[r²SCAN] Cu at the bcc Mo Σ11 (332)[1-10] symmetric tilt boundary, solute on the Mo site 1.9 Å away from the interface plane, boundary area of 0.93 nm² per solute atom (remark: this method missed its lab check): segregation energy from a substitutional site in bulk Mo (negative if bound) = -0.79 eV